First-principles data

HSE06 ΔSCF on r2SCAN+rVV10 geometries predicts that a surface Zn atom (bonded to 4 O; 1.3 Å below the adsorbate-free surface's top heavy atom; one of 3 alike) beside reacted ZnEt2 (split into C2H5Zn (on O) and C2H5 (on Zn)) on hydroxylated (0001) surface of wurtzite ZnO with 5.6 bridging OH groups per nm² (coverage 0.92 per nm²) (remark: its lab check passed, but had no case like this; the slab has an unscreened polarization field; the slab's own field lowers the top's lines by roughly 0.2 eV against the substrate's; other products may be lower) has a Zn 2p3/2 chemical shift referenced to the substrate's own Zn 2p3/2 line of 0.69 eV.